Calculated properties

Crystal	Case	Method	Remark	Result
MoCp2 adsorbed on Mo(321)	-	rev-vdW-DF2	this method missed its lab check	formation energy (against Mo(s), CH4(g) and H2(g)) 7.36 eV
COH adsorbed on the N/Ti termination of TiN(100)	-	RPBE//rev-vdW-DF2	the same calculation in rev-vdW-DF2 missed its lab check	formation energy (against CH4(g), H2O(g) and H2(g)) 3.59 eV
fluorine interstitial (F_i) in low-density amorphous InGaZnO4, density 5.53 g/cc	at a site where it rests at charge -1 as a fluoride ion, with F bonded to Zn at 1.92 Å, Zn at 2.02 Å, In at 2.39 Å, Fermi level at the conduction band minimum, against ½F2	DD-PBE0	a learned potential made the glass; not checked against measurements; one site in one model	formation energy (charge -1) -3.98 eV
SiFCH3 adsorbed on Si-terminated IrSi(011) (axes b < a < c)	-	rev-vdW-DF2	this method missed its lab check	formation energy (against CH4(g), SiH4(g), HF(g) and H2(g)) -2.55 eV
CCO(ads) on Ru(10-11)	-	r2SCAN+rVV10//rev-vdW-DF2	the same calculation in rev-vdW-DF2 missed its lab check	formation energy (against CH4(g), H2O(g) and H2(g)) 2.36 eV
SiN(CH3)2 adspecies on the Si termination of tetragonal MoSi2(112)	-	optB88-vdW//rev-vdW-DF2	the same calculation in rev-vdW-DF2 missed its lab check; some starts fell apart, so it may be short-lived	formation energy (against CH4(g), NH3(g), SiH4(g) and H2(g)) 0.95 eV
interstitial H near the interface of amorphous HfO2 on amorphous Al2O3	1.9 Å into the amorphous Al2O3 from interface 2, bonded to 1 O at charge +1, bonded to 2 Hf at charge -1, Fermi level at the VBM of amorphous HfO2, against H2 molecules	HISS	one site in one model; its depth differs with its charge; not checked against measurements	formation energy (charge -1) 4.71 eV
fluorine substituting for oxygen in amorphous indium gallium oxide with In:Ga = 1:5	at an O site originally bonded to Ga at 1.82 Å, Ga at 1.85 Å, In at 2.13 Å, Fermi level at the conduction band minimum, against ½F2 and ½O2	HSE06	a learned potential made the glass; not checked against measurements; one site in one model	formation energy (charge +1) 0.16 eV
interstitial O in amorphous In-Ga-Zn oxide (In:Ga:Zn = 1:2:1)	at a site where it rests at charge 0 as a peroxide ion, with O bonded to Zn at 2.08 Å, Ga at 2.17 Å, In at 2.22 Å, and O bonded to Ga at 2.12 Å, In at 2.18 Å, Fermi level at the conduction band minimum, against ½O2	HSE06 (relaxed in HSE06)	a learned potential made the glass; not checked against measurements, and a related check on crystals missed; one site in one model	formation energy (charge 0) 1.16 eV; formation energy (charge -2) -1.43 eV
Al(N(CH3)3)* on Al/Ni-terminated NiAl(110)	-	RPBE//rev-vdW-DF2	the same calculation in rev-vdW-DF2 missed its lab check	formation energy (against Al(s), CH4(g), NH3(g) and H2(g)) 2.71 eV
SiClCH3 adsorbed on Ir(111)	-	RPBE//rev-vdW-DF2	the same calculation in rev-vdW-DF2 missed its lab check	formation energy (against CH4(g), SiH4(g), HCl(g) and H2(g)) -1.77 eV
Co(CH2CHCH2)(ads) on Co(0001)	-	optB88-vdW//rev-vdW-DF2	the same calculation in rev-vdW-DF2 missed its lab check	formation energy (against Co(s), CH4(g) and H2(g)) 3.13 eV
SiF2CH3 adsorbed on the Si-terminated CoSi2(111) surface	-	optB88-vdW//rev-vdW-DF2	the same calculation in rev-vdW-DF2 missed its lab check	formation energy (against CH4(g), SiH4(g), HF(g) and H2(g)) -3.29 eV
adsorbed TaI on ε-TaN(10-11) (N termination)	-	rev-vdW-DF2	this method missed its lab check	formation energy (against Ta(s), HI(g) and H2(g)) -1.33 eV
AlCp adsorbed on Al-terminated θ-CuAl2(001) precovered with 10.9 Al per nm²	1.46 nm² cell	r2SCAN+rVV10//rev-vdW-DF2	the same calculation in rev-vdW-DF2 missed its lab check on clean surfaces	formation energy (against AlCp(g)) -2.18 eV
single H trapped at an O vacancy in amorphous In–Zn–O with an In:Zn cation ratio of 1:1	mean over sites, Fermi level at the conduction band minimum, against ½O2 and ½H2	HISS	a learned potential made the glass; not checked against measurements	formation energy (charge +1) 3.20 eV